Calculated properties

compound  space group  case  functional  result
NaHSe (sodium hydroselenide)  P4mm  -  r2SCAN+D3(BJ)  median photon energy of the optical transitions 7.225 eV; total-energy difference E − E_P4/nmm 62.02 meV atom⁻¹
Ca₂CdPBi  Cmc2₁  -  r²SCAN  median photon energy of the optical transitions 3.401 eV
Bi₂InO₄F  C2/m  +1.6% biaxial strain in the (001) plane  GGA-PBEsol  median photon energy of the optical transitions 5.981 eV; elastic strain energy 3.283 meV atom⁻¹; average in-plane stress (σ_xx + σ_yy)/2 (tensile > 0) 2.764 GPa
ordered GeTe₀.₅S₁.₅  C2  +0.5% uniaxial strain along [010]  GGA-PBEsol  median photon energy of the optical transitions 4.498 eV; elastic strain energy -0.005 meV atom⁻¹; uniaxial normal stress (compression negative) 0.097 GPa
LiAg2Cl3  Fmmm  -  MN15-L  median photon energy of the optical transitions 9.206 eV
MgGa2SnO6  P-3m1  -  rev-vdW-DF2  median photon energy of the optical transitions 7.954 eV
InSiTe3  P-31m  +3% shear strain between [11-20] and [1-100]  r2SCAN+D3(BJ)  median photon energy of the optical transitions 3.604 eV; elastic strain energy 2.459 meV atom⁻¹; σ_shear 0.840 GPa
Na₂Li₂TiS₂O₂  C2/m  at 16 GPa  TASK  median photon energy of the optical transitions 5.379 eV
InAl₅SbAs₅  P3m1  at 2 GPa  r²SCAN  median photon energy of the optical transitions 4.613 eV
Cs₂KRhCl₆  Fm3̄m  -  r²SCAN  median photon energy of the optical transitions 9.230 eV
Cd₂BiSbO₆  R3̄  -  HSE06+BSE  median photon energy of the optical transitions 6.093 eV
ZnN₆  C2  at 6 GPa  r2SCAN+D4  median photon energy of the optical transitions 6.176 eV
Na₂TeF₆  P3̄1c  -  r²SCAN  median photon energy of the optical transitions 8.501 eV; energy difference ΔE with respect to the P312 ordered configuration -1.555 meV atom⁻¹
Au₂CdSiSe₄  Pmn2₁  -  r2SCAN+D4  median photon energy of the optical transitions 4.693 eV
ZrPt2S4Se2  P3m1  -  HSE06+BSE  median photon energy of the optical transitions 2.626 eV
ordered Sr₀.₅Ca₀.₅ZnCl₄  I4̄  -  TASK  median photon energy of the optical transitions 12.12 eV